formula & symmetry & system & method & remark & formation energy [eV] \\
\hline
TiHf5N5 & C2/m & V_N (q = 0) (site 2 of 3), supercell size: 33 atoms, reference: pure elements & r²SCAN & doubtful & 3.6 \\